Within DFT (LDA), Cu₄SiGeS₆ (space group #1) (remark: doubtful: it includes the strain energy of another functional's geometry) is found to have a ΔE_f of -0.5 eV atom⁻¹.
Within TM, Ta₂Nb₂Ir₅ (space group #71) (remark: doubtful: it includes the strain energy of another functional's geometry) is found to have a ΔE_f of -0.5 eV atom⁻¹.
Within optB88-vdW, NaZn₂AlSeS₃ (space group #8) is found to have a ΔE_f of -1.2 eV atom⁻¹.
Co3Ni2Si5 (space group P4/mmm) was studied in DFT-r2SCAN, where its ΔE_f equals -0.3 eV atom⁻¹.
Within DFT-PBEsol, Mn₂Ge (space group #139) is found to have a ΔE_f of -0.1 eV atom⁻¹.
Within DFT-PBEsol, Pd₃Ni₇ (space group #187) is found to have a ΔE_f of 0.1 eV atom⁻¹.
Within r²SCAN+D3(BJ), In₂Al₅GaTe₄S₄ (space group #8) is found to have a ΔE_f of -0.6 eV atom⁻¹.
LiBaBiI₆ (space group #149) was studied in DFT-r2SCAN, where its ΔE_f equals -1.4 eV atom⁻¹.
HfTiZr₂Se₂Te₆ (space group #1) was studied in DFT-r2SCAN (remark: doubtful: it includes the strain energy of another functional's geometry), where its ΔE_f equals -1.1 eV atom⁻¹.
HfZr2N (space group Cmc21) was studied in MACE-MPA-0 (machine-learned potential), where its ΔE_f equals -0.9 eV atom⁻¹.
Within PET-OMat-S (machine-learned potential), Pd₆Ag₂B (space group #225) is found to have a ΔE_f of -0.2 eV atom⁻¹.
Within DFT-PBEsol, MnNi₄Ge (space group #12) is found to have a ΔE_f of -0.2 eV atom⁻¹.
Sc₃Zn₂In (space group #123) was studied in DFT-PBEsol, where its ΔE_f equals -0.4 eV atom⁻¹.
Cd₂ZnHg₃S₃Se₃ (space group #8) was studied in DFT-r2SCAN, where its ΔE_f equals -0.5 eV atom⁻¹.
Within DFT-r2SCAN, TaFeCo₂As₂ (space group #26) is found to have a ΔE_f of -0.2 eV atom⁻¹.
Within OFR2, RbAgO₂ (space group #63) (remark: doubtful: it includes the strain energy of another functional's geometry) is found to have a ΔE_f of -0.8 eV atom⁻¹.
TiFeCuAl (space group #216) was studied in DFT (LDA) (remark: doubtful: it includes the strain energy of another functional's geometry), where its ΔE_f equals -0.3 eV atom⁻¹.
Within DFT (LDA), HfZrS₂Se₂ (space group #11) (remark: doubtful: it includes the strain energy of another functional's geometry) is found to have a ΔE_f of -1.5 eV atom⁻¹.
Within DFT-PBEsol, TaIr₄Al₅ (space group #123) is found to have a ΔE_f of -0.8 eV atom⁻¹.
Within PET-OMat-S (machine-learned potential), La2Ce4CoSn2 (space group Amm2) (remark: doubtful: it relaxed to a cell whose proportions differ from the given one's by over 8%) is found to have a ΔE_f of -0.3 eV atom⁻¹.
AsS₂ (space group #4) was studied in DFT-HSE06 (remark: doubtful: it includes the strain energy of another functional's geometry), where its ΔE_f equals -0.1 eV atom⁻¹.
Within DFT-HSE06, Zn₂Ge₂P₃As (space group #5) is found to have a ΔE_f of -0.3 eV atom⁻¹.
Within MACE-MPA-0 (machine-learned potential), K2Rb3AuO2Te (space group Pmm2) is found to have a ΔE_f of -1.1 eV atom⁻¹.
Within PET-OMat-S (machine-learned potential), Sc₂Hf₃Zr₃N₈ (space group #69) is found to have a ΔE_f of -1.9 eV atom⁻¹.
Ta₃W₄Mo (space group #123) was studied in r²SCAN+SOC (remark: doubtful: it includes the strain energy of another functional's geometry), where its ΔE_f equals -0.1 eV atom⁻¹.
LaYSc6 (space group P-6m2) was studied in DFT-PBEsol, where its ΔE_f equals 0.0 eV atom⁻¹.
Within PET-OMat-S (machine-learned potential), Ru6Co6CuNi3 (space group Fmm2) is found to have a ΔE_f of 0.1 eV atom⁻¹.
MgCu₄Bi (space group #216) was studied in DFT-HSE06, where its ΔE_f equals -0.1 eV atom⁻¹.
CaPt₂Au₄ (space group #139) was studied in DFT-PBEsol, where its ΔE_f equals -0.4 eV atom⁻¹.
MgZn₃S₂Se₂ (space group #6) was studied in DFT-PBEsol, where its ΔE_f equals -0.9 eV atom⁻¹.
TaWO₄ (space group #8) was studied in DFT-r2SCAN (remark: doubtful: it includes the strain energy of another functional's geometry), where its ΔE_f equals -2.3 eV atom⁻¹.
Within DFT-r2SCAN, Cs2CuMnI3Cl3 (space group Fmm2) is found to have a ΔE_f of -1.4 eV atom⁻¹.